Calculated properties

DFT (r2SCAN) predicts that IrRhZnSi (F-43m) has a DOS within ~0.2 eV of EF of 0.436 states/eV per atom and a mean Fermi velocity ⟨vF⟩ of 4.081 10⁵ m/s.
r2SCAN+D3(BJ) predicts that V_Mg× (next to 6 Mg, 4 Sc and 2 Zr) in monoclinic Mg₃ScZr₂ (C2/m) (supercell size: 36 atoms, reference: pure elements) has a defect formation energy of 1.88 eV.
DFT (r2SCAN) predicts that Bᵢ× in tetragonal CoMo₂Ni (I4/mmm) (cell size N_atoms = 32) has a maximum host-atom displacement of 0.216 Å.
GW (G₀W₀@PBEsol) predicts that the tetragonal Hg₂SeTe (110) surface (I-42d) (t_film = 4.5 Å) has a calculated VBM–CBM gap of 2.46 eV.